Formula, Space group, Case, Theory, Result
Nb2O3, R-3, -, HSE, ΔEf -2.53 eV atom⁻¹
TiTaSi, "P31m, trigonal", "As_Si defect (6-fold site), substituted fraction x = 1/9", GGA-PBEsol, substitution energy E_sub 0.02 eV